| formula | space group | case | theory | remark | energy of cleavage [J/m^2] |
|---|---|---|---|---|---|
| NbS2H | R3m | 2D sheet, 3 layers | HSE06+D3 | - | 0.35 |
| AgScP2Se6 | P-31c | 2D sheet, 2 layers | HSE06+D3 | - | 0.22 |
| tantalum tin selenide TaSnSe4 | C2/m | 2D sheet, 1 layer | rVV10 | - | 0.42 |
| lead zinc telluride PbZnTe2 | R3m | 2D sheet, 3 layers | rVV10 | - | 0.34 |
| RhGaSe3 | P21/m | sheet, 1 layer | r2SCAN+D3(BJ) | doubtful: differences from other cells or methods may come from unequal k-meshes, smearings or other settings | 0.34 |
| ordered MoSe1.6Te0.4 | Cm | 2D sheet, 2 layers | PET-MAD-S 1.6+D3(BJ) (machine-learned potential) | - | 0.46 |
| BSe | Fmm2 | 2D sheet, 4 layers | DFT (LDA) | - | 0.12 |
| WO2F2 | Cc | 2D sheet, 1 layer | rev-vdW-DF2 | - | 0.27 |